{"formula": "ordered Hf₀.₇₅Zr₀.₂₅PdGe", "sg": "Pm", "case": "(001) in-plane biaxial strain of +1%", "xc": "PBE0", "energy relative to the unstrained cell [meV/atom]": 3.116, "mean in-plane stress, positive in tension [GPa]": 2.897}
{"formula": "ordered Ge₃Sn₀.₅Si₁.₅C₃", "sg": "Pm", "case": "(001) in-plane biaxial strain of +2%", "xc": "PET-OMat-S (machine-learned potential)", "energy relative to the unstrained cell [meV/atom]": 11.00, "mean in-plane stress, positive in tension [GPa]": 5.967}
{"formula": "CrB-type NbB", "case": "+2% [100] uniaxial strain", "xc": "PET-OMAD-S (machine-learned potential)", "energy relative to the unstrained cell [meV/atom]": 4.933, "uniaxial stress, positive in tension [GPa]": 7.310}
{"formula": "ordered Hg₀.₅Zn₀.₅S₀.₇₅Te₀.₂₅", "sg": "R3m", "case": "(11-20) in-plane biaxial strain of +0.5%", "xc": "Stillinger-Weber (force field)", "energy relative to the unstrained cell [meV/atom]": 0.412, "mean in-plane stress, positive in tension [GPa]": 0.551}
{"formula": "NiTaNb₂W₄", "sg": "C2/m", "case": "(001) in-plane biaxial strain of -1%", "xc": "PET-OMAD-S (machine-learned potential)", "energy relative to the unstrained cell [meV/atom]": 3.505, "mean in-plane stress, positive in tension [GPa]": -3.555}
{"formula": "Ge₂As₂Te₅", "sg": "P-3m1", "case": "+0.5% [0001] uniaxial strain", "xc": "r2SCAN+rVV10", "energy relative to the unstrained cell [meV/atom]": 0.056, "uniaxial stress, positive in tension [GPa]": 0.179}
{"formula": "SnHg₃S₄", "sg": "P-43m", "case": "+2% equibiaxial strain in (001), other strain components zero", "xc": "r2SCAN+SOC", "energy relative to the unstrained cell [meV/atom]": 7.251, "mean in-plane stress, positive in tension [GPa]": 2.020}
{"formula": "Tl₂O", "sg": "R-3m", "case": "uniaxial [11-20] strain of +1.5%, laterally clamped", "xc": "r2SCAN+D3(BJ)", "energy relative to the unstrained cell [meV/atom]": 0.643, "uniaxial stress, positive in tension [GPa]": 0.828}
{"formula": "ordered In₀.₇₅Al₀.₂₅P₀.₅Sb₀.₅", "sg": "Amm2", "case": "+2% [100] uniaxial strain", "xc": "DFT (PBEsol)", "energy relative to the unstrained cell [meV/atom]": 2.409, "uniaxial stress, positive in tension [GPa]": 1.357}
{"formula": "RuGa2", "sg": "Fddd", "case": "+0.5% biaxial strain in the (001) plane", "xc": "r2SCAN meta-GGA", "energy relative to the unstrained cell [meV/atom]": 0.563, "mean in-plane stress, positive in tension [GPa]": 1.498}
{"formula": "InSb", "sg": "Cmcm", "case": "shear strain of +3% between the [010] and [100] directions", "xc": "MACE-MPA-0 (machine-learned potential)", "energy relative to the unstrained cell [meV/atom]": 1.098, "shear stress [GPa]": 0.396}
{"formula": "ScIn₃S₆", "sg": "R-3", "case": "(10-10) in-plane biaxial strain of +1%", "xc": "PET-OMat-S (machine-learned potential)", "energy relative to the unstrained cell [meV/atom]": 1.460, "mean in-plane stress, positive in tension [GPa]": 1.038}
{"formula": "Ir2NiCuAl2", "sg": "P4mm", "case": "-3.6% uniaxial strain along [110], other dimensions held", "xc": "r2SCAN meta-GGA", "remark": "doubtful", "energy relative to the unstrained cell [meV/atom]": 22.34}
{"formula": "TiSn₃O₈", "sg": "Immm", "case": "+2% equibiaxial strain in (001), other strain components zero", "xc": "MACE-MPA-0 (machine-learned potential)", "energy relative to the unstrained cell [meV/atom]": 13.86, "mean in-plane stress, positive in tension [GPa]": 8.746}
{"formula": "Sr3SnTe4", "sg": "Pmm2", "case": "-1% uniaxial strain along [001]", "xc": "DFT (PBEsol)", "energy relative to the unstrained cell [meV/atom]": 0.524, "uniaxial stress, positive in tension [GPa]": -0.428}
{"formula": "ilmenite-type CuVO₃", "sg": "R-3", "case": "+1.5% [0001] uniaxial strain", "xc": "MACE-MPA-0 (machine-learned potential)", "energy relative to the unstrained cell [meV/atom]": 1.271, "uniaxial stress, positive in tension [GPa]": 2.562}
{"formula": "Ga2Al5P7", "sg": "R3m", "case": "+1% uniaxial strain along [11-20]", "xc": "SevenNet-l3i5+D3(BJ) (machine-learned potential)", "energy relative to the unstrained cell [meV/atom]": 0.708, "uniaxial stress, positive in tension [GPa]": 1.122}
{"formula": "Mn2N", "sg": "Pnnm", "case": "+1% biaxial strain in the (001) plane", "xc": "PET-OMat-S (machine-learned potential)", "energy relative to the unstrained cell [meV/atom]": 1.940, "mean in-plane stress, positive in tension [GPa]": 3.036}
{"formula": "Au₈Ag", "sg": "I4/mmm", "case": "uniaxial [110] strain of +1%, laterally clamped", "xc": "DFT (PBEsol)", "remark": "doubtful: the k-mesh, or the interpolation on it, may be too coarse", "energy relative to the unstrained cell [meV/atom]": 1.241, "uniaxial stress, positive in tension [GPa]": 2.280}
{"formula": "Ta₁₁W", "sg": "Cmmm", "case": "(001) in-plane biaxial strain of +3%", "xc": "EAM (force field)", "energy relative to the unstrained cell [meV/atom]": 23.92, "mean in-plane stress, positive in tension [GPa]": 7.168}
{"formula": "MgZr₄N₅", "sg": "Immm", "case": "(001) in-plane biaxial strain of -1.5%", "xc": "PET-OMAD-S (machine-learned potential)", "energy relative to the unstrained cell [meV/atom]": 8.226, "mean in-plane stress, positive in tension [GPa]": -7.706}
{"formula": "CaOF", "sg": "C2/m", "case": "(001) in-plane biaxial strain of +3.6%", "xc": "r2SCAN+rVV10", "energy relative to the unstrained cell [meV/atom]": 14.65, "mean in-plane stress, positive in tension [GPa]": 4.828}
{"formula": "Mn16SnGe", "sg": "C2/m", "case": "+2.4% uniaxial strain along [010]", "xc": "PET-OMat-S (machine-learned potential)", "energy relative to the unstrained cell [meV/atom]": 3.723, "uniaxial stress, positive in tension [GPa]": 4.036}
{"formula": "Ag12CuAu", "sg": "Cmmm", "case": "+1% uniaxial strain along [100], other dimensions held", "xc": "EAM (force field)", "energy relative to the unstrained cell [meV/atom]": 0.678, "uniaxial stress, positive in tension [GPa]": 1.277}
{"formula": "Y₇Ni₂TeSe", "sg": "Imm2", "case": "uniaxial [001] strain of +1%, laterally clamped", "xc": "DFT (PBEsol)", "energy relative to the unstrained cell [meV/atom]": 0.756, "uniaxial stress, positive in tension [GPa]": 0.921}
{"formula": "α-B₂O₃", "sg": "P3₁21", "case": "-1.5% [0001] uniaxial strain", "xc": "DFT (PBEsol)", "energy relative to the unstrained cell [meV/atom]": 0.625, "uniaxial stress, positive in tension [GPa]": -0.852}
{"formula": "Ruddlesden-Popper Ba₂ZrO₄", "sg": "I4/mmm", "case": "uniaxial [001] strain of +3%, laterally clamped", "xc": "rigid-ion Morse (force field)", "energy relative to the unstrained cell [meV/atom]": 8.260, "uniaxial stress, positive in tension [GPa]": 4.852}
{"formula": "ordered Hg₀.₇₅Zn₀.₂₅S₀.₅Te₀.₅", "sg": "P3m1", "case": "+2.4% equibiaxial strain in (0001), other strain components zero", "xc": "Stillinger-Weber (force field)", "energy relative to the unstrained cell [meV/atom]": 11.56, "mean in-plane stress, positive in tension [GPa]": 2.700}
{"formula": "Mo₂IrCo₅", "sg": "Amm2", "case": "shear strain of +1.5% between the [010] and [100] directions", "xc": "PET-OMat-S (machine-learned potential)", "energy relative to the unstrained cell [meV/atom]": 0.898, "shear stress [GPa]": 1.606}
{"formula": "ordered In₀.₆₂₅Ga₀.₃₇₅Te", "sg": "Pm", "case": "(001) in-plane biaxial strain of +0.5%", "xc": "DFT (PBEsol)", "remark": "doubtful", "energy relative to the unstrained cell [meV/atom]": 0.371}
{"formula": "ordered Bi₂S₁.₅Te₁.₅", "sg": "Cm", "case": "(0001) in-plane biaxial strain of -3%", "xc": "rev-vdW-DF2", "remark": "doubtful: it relaxed to a cell whose proportions differ from the given one's by over 8%", "energy relative to the unstrained cell [meV/atom]": 13.99, "mean in-plane stress, positive in tension [GPa]": -2.551}
{"formula": "In9GaPb2", "sg": "P4/mmm", "case": "+1% biaxial strain in the (010) plane", "xc": "PET-OMat-S (machine-learned potential)", "energy relative to the unstrained cell [meV/atom]": -0.199, "mean in-plane stress, positive in tension [GPa]": -0.097}